DFT results

Mg(Na) in tetragonal NaGaO₂ [I-42d, tetragonal] (site fraction 1/8) was studied in PET-OMAD-S (machine-learned potential), where its energy of substitution equals -0.31 eV.

A (110)-oriented slab of MgY₂Ag (~10 Å thick, outermost Ag replaced by Cu) was studied in r2SCAN, where its work function φ equals 3.62 eV.